Computed values

crystal & space group & case & theory & remark & result \\
\hline
baddeleyite (ZrO2) & - & O–Ge defect pair (O_i–Ge_Zr), charge +1, spin 1/2, about C1 symmetry, nucleus: O with 1 Ge at 1.86 Å and 2 Zr at 2.08 to 2.19 Å, 3.33 Å from the atom with the most spin & HSE06 hybrid DFT & - & p-orbital spin population in the atom's PAW sphere 0.034 electrons \\
clean (100) surface of TiN & - & Br atom (bonded to Ti of the surface) of adsorbed atomic Br, adsorbed at a surface density of 0.86 × 10¹⁴ per cm² & r²SCAN ΔSCF on r²SCAN+rVV10 geometries & not checked against measurements & Br 3d5/2 binding energy shift relative to Br bonded to H in gas-phase HBr (work function of the adsorbate-free surface added) -6.14 eV; Br 3d5/2 BE shift, initial-state part (adsorbate-free surface WF added, reference: Br bonded to H in gas-phase HBr) -2.94 eV; Br 3d5/2 BE shift due to final-state effects, referenced to Br bound to H in HBr vapor (WF of the adsorbate-free surface added to the BE) -3.20 eV \\
bare (10-10) surface of GaN & - & ordered monolayer of C6H6O (R-OH → RO* + H*, R = phenyl, H* on a surface anion), 2.43 × 10¹⁴ molecules/cm², 2 per cell & rev-vdW-DF2 & not checked against measurements & energy change per molecule on reaction of the gas with the uncoated surface (negative if energy is released) -3.12 eV; energy change per unit area on reaction of the gas with the uncoated surface (negative if energy is released) -7.6 eV/nm² \\
Al vacancy near the interface of Al0.25Ga0.75N strained in-plane to the GaN(0001) lattice & - & d = 1.6 Å from interface 1 into Al0.25Ga0.75N, the Ga face (0001) of GaN against Al0.25Ga0.75N, 4-fold N coordination & HSE06 hybrid DFT & one site in one model; a broken-symmetry spin state & total spin magnetisation in charge state +1 0.00 μB; closest N–N distance across the vacancy at charge +1 3.56 angstrom; largest atomic Hirshfeld spin population, on N, charge state +1 -0.76 μB \\
amorphous 2:1:1 indium-gallium-zinc oxide & - & In atom (bonded to 4 O and 1 H; to 6 O without the defect; 1.85 Å from the defect) at an O vacancy holding one H (charge -1; as H on metal; the missing O was bonded to 3 In and 1 Zn; nearest metals Zn at 1.7 Å, In at 1.9 Å, In at 2.0 Å, In at 2.4 Å and Ga at 3.7 Å) & r2SCAN meta-GGA & such values missed their lab check, which had only other elements; a learned potential made the glass; it may ionize in a larger cell; metals trap two of the electrons, and in HSE06 such forms are almost never as stable as charge +1 & quadrupole coupling constant C_Q of ¹¹⁵In -103 MHz; asymmetry parameter of the nuclear quadrupole interaction 0.43 \\
individual S atom on an uncovered InP(110) substrate & - & - & GGA-PBEsol & not checked against measurements; probably depends on the cell's size & adatom adsorption energy, E_ads = E(slab+atom) − E(slab) − E(atom) -3.507 eV \\
bare (110) surface of NiAl & - & ordered monolayer of the amine C18H39N (R-NH2 → RNH2*, R = octadecyl), 4.33 × 10¹⁴ molecules/cm², 1 per cell & BEEF-vdW on rev-vdW-DF2 geometries & not checked against measurements & energy change per molecule on reaction of the gas with the uncoated surface (negative if energy is released) -1.69 eV; substrate workfunction (WF) before SAM deposition 4.93 eV \\
the reaction Si2H6* → 2 SiH3* on Si-terminated C54-TiSi2(111) precovered with 5.9 I per nm² & - & 1.36 nm² cell & RPBE//rev-vdW-DF2 & the layer has a lower arrangement that the search missed; the saddle has no imaginary mode on a rigid slab; the surface itself rearranges; the layer rearranges into a higher form than its reference, and a lower one may exist & apparent activation barrier, referenced to the gas-phase reactant 2.36 eV \\
H-terminated Si(110) (one H per surface Si atom) & - & etch step (*Si)(*SiH)SiF2 + HF(g) + HF(g) → (*Si)SiF3 + *SiH2 + HF(g) (HF breaking the Si-Si chain bond, with a second HF as the proton's relay; once the site has reacted with 1 HF), simulation box with 1.25 nm² in-plane area & r²SCAN+rVV10 & other bonds change too & product Si-F bond length (new bond) 1.62 angstrom; product Si-H bond length (new bond) 1.50 angstrom \\
clean (10-10) surface of AlN & - & surface Al atom (bonded to 3 N, and to N of the adsorbate; 0.1 Å above the adsorbate-free surface's top heavy atom; Al-N 1.87 to 1.89 Å, Al-adsorbate N 1.87 Å; one of 2 alike) beside reacted Sn(NMe2)4 (split into C4H12N2Sn (on Al and N), C2H6N (on Al and N) and C2H6N (on Al)), adsorbed at a surface density of 0.59 × 10¹⁴ per cm² & HSE06 ΔSCF on r²SCAN+rVV10 geometries & its lab check passed, but had no case like this; other products may be lower & aluminum 2p3/2 core-electron binding energy shift (ΔCEBE) from the same level in the substrate 0.22 eV \\
surface-hydroxylated (0001) α-Al2O3 (areal density of bridging OH = 15.3 nm⁻²) & - & Ta atom (in C12H29N3Ta; bonded to 3 N, and to 3 O of the surface) of the adsorbed product of the step O-H* + Ta(NtBu)(NEt2)3 → O-Ta(NtBu)(NEt2)2* + HNEt2, adsorbed at a surface density of 0.73 × 10¹⁴ per cm² & PBEsol ΔSCF on r²SCAN+rVV10 geometries & not checked against measurements; the product may have lower forms; less sure for a transition metal in a compound & core-level Ta 4f7/2 binding-energy shift (relative to Ta bonded to 4 N in gaseous Ta(NtBu)(NEt2)3) -0.60 eV \\
β-Si3N4(0001) with surface densities of 6.0 nm⁻² for NH2 and 6.0 nm⁻² for NH & - & band of the wag of NH2 bonded to Hf and Si (the highest in wavenumber of 3 such; one mode per cell) at the reacting site after the step N-HfCl3* + N2H4 → N-HfCl2(NHNH2)* + HCl (earlier: HfCl4 binds at N-H and loses Cl as HCl), computational cell 1.5 nm² in area & r²SCAN+rVV10 & not checked against measurements; the product may have lower forms & infrared intensity I⊥ (per cell, field perpendicular to the surface plane) 32 km/mol \\
cubic ZrN & #225 & freestanding 2.29-nm-thick (100)-oriented thin film, 10-layer slab at 300 K, current in the [001] direction & PBEsol + non-self-consistent spin-orbit coupling on rescaled r²SCAN geometries & not checked against measurements & conductance per unit width in the ballistic limit 28.8 G₀/nm; area-normalized ballistic conductance 0.982 ×10¹⁵ S/m²; ballistic conductance per unit area relative to bulk 0.933; relative conductivity σ/σ_bulk (constant-τ approximation, same τ for both) 0.839 \\
aminated m-HfO2(001) surface with bridging NH2 and bridging OH coverages of 3.8 and 3.8 nm⁻², respectively & - & surface O atom (bonded to H and 2 Hf; accepting an H bond from O, donating an H bond to Cl; 0.3 Å below the adsorbate-free surface's top heavy atom) beside reacted HCl (split into Cl (on Hf) and H (on O)), adsorbed at a surface density of 0.95 × 10¹⁴ per cm² & r²SCAN ΔSCF on r²SCAN+rVV10 geometries & its lab check passed, but had no case like this; the surface is metastable, as it has a lower form; other products may be lower & EB(O 1s) (adsorbate-free surface E_vac = 0, calibrated to one experimental line) 536.48 eV; oxygen 1s core-electron binding energy shift (ΔCEBE) from the same level in the substrate 1.77 eV; O 1s BE shift from the substrate line (initial-state part only) 0.87 eV; screening component of the substrate-referenced oxygen 1s binding-energy shift 0.90 eV \\
bare (111) surface of cubic bixbyite In2O3 & - & surface In atom (bonded to 6 O; 1.0 Å below the adsorbate-free surface's top heavy atom) beside reacted WF6 (split into F5W (on In and O) and F (on In)), adsorbed at a surface density of 0.56 × 10¹⁴ per cm² & PBEsol ΔSCF on r²SCAN+rVV10 geometries & its lab check passed, but had no case like this; its calibration, in a metal, may not carry over; other products may be lower & EB(In 3d5/2) (adsorbate-free surface E_vac = 0, calibrated to one experimental line) 449.38 eV \\
aqueous-phase hydrolysis of the Ge-Si linkage by H3O⁺ in the Ge(OH)3-SiH3 cluster representing SiGe & - & microsolvated by 3 additional H2O, c(etchant) = 1 mol/L, dissociative path & ωB97M-V/SMD//B3LYP-D4 & this method missed its lab check; probably too high, as the hydronium must stay beside the bond; ωB97M-V's barriers for Ge and SiGe are far above those from measured etch rates & gas-phase electronic energy component of the Gibbs free energy of activation at 25 °C 102.8 kJ/mol; implicit-solvent correction to the activation free energy at 25 °C 67.7 kJ/mol; zero-point energy contribution to the Gibbs free energy of activation at 25 °C 2.3 kJ/mol; ΔH‡_thermal (25 °C, excl. ZPE) -4.9 kJ/mol; −TΔS contribution to ΔG‡ at 25 °C 64.0 kJ/mol \\